DFT results

Formula & Symmetry & Functional & Result \\
\hline
monoclinic AlGa2AsO7 & Cm & SevenNet-0 (machine-learned potential) & shear modulus (Hill average) 52.86 GPa; Young's modulus (Hill average) 141.2 GPa; Poisson's ratio (Hill average) 0.336; longitudinal speed of sound in a polycrystal 6.843 km/s; transverse speed of sound in a polycrystal 3.404 km/s; elastic Debye temperature 501.1 K \\
orthorhombic In2GaAlSb4 & Amm2 & PET-OMat-S (machine-learned potential) & shear modulus (Hill average) 21.72 GPa; Young's modulus (Hill average) 55.37 GPa; highest zone-centre vibration of the computed cell 285.1 cm⁻¹; energy of mixing from In3AlSb4 and Ga3AlSb4 in the Amm2 structure 5.226 meV/atom; Poisson's ratio (Hill average) 0.275; Vickers hardness (empirical estimate) 3.279 GPa \\
cubic La2AuCu & Fm-3m & MACE-MPA-0 (machine-learned potential) & shear modulus (Hill average) 16.58 GPa; Young's modulus (Hill average) 45.25 GPa; elastic constant C11 75.88 GPa; elastic constant C12 45.47 GPa; elastic constant C44 17.57 GPa; Poisson's ratio (Hill average) 0.364 \\
trigonal La2PdAl6 & P-3m1 & PET-MAD-S 1.6 (machine-learned potential) & shear modulus (Hill average) 36.87 GPa; Young's modulus (Hill average) 92.71 GPa; elastic constant C11 100.6 GPa; elastic constant C12 34.84 GPa; elastic constant C13 45.64 GPa; elastic constant C33 125.7 GPa \\
Ta3Ir6CuAu2 & Immm & MACE-MPA-0 (machine-learned potential) & shear modulus (Hill average) 112.3 GPa; Young's modulus (Hill average) 297.3 GPa; highest zone-centre vibration of the computed cell 183.6 cm⁻¹; energy of mixing from TaIr2Cu and TaIr2Au in the I4/mmm structure -2.921 meV/atom; Poisson's ratio (Hill average) 0.323; longitudinal speed of sound in a polycrystal 4.709 km/s \\
rhombohedral Na2PbSnCl6 & R3 & PET-MAD-S 1.6 (machine-learned potential) & shear modulus (Hill average) 5.06 GPa; Young's modulus (Hill average) 13.77 GPa; elastic constant C11 23.56 GPa; elastic constant C12 15.62 GPa; elastic constant C13 12.50 GPa; elastic constant C33 20.78 GPa \\
trigonal LaMn2O6 & P-31m & SevenNet-0 (machine-learned potential) & shear modulus (Hill average) 43.39 GPa; Young's modulus (Hill average) 116.2 GPa; elastic constant C11 201.8 GPa; elastic constant C12 100.8 GPa; elastic constant C13 84.63 GPa; elastic constant C33 151.6 GPa \\
monoclinic K2NaN9 & C2/m & PET-OMat-S (machine-learned potential) & shear modulus (Hill average) 6.14 GPa; Young's modulus (Hill average) 16.63 GPa; highest zone-centre vibration of the computed cell 2181 cm⁻¹; energy of mixing from KN3 and NaN3 in the R-3m structure 3.615 meV/atom; Poisson's ratio (Hill average) 0.354; longitudinal speed of sound in a polycrystal 4.062 km/s \\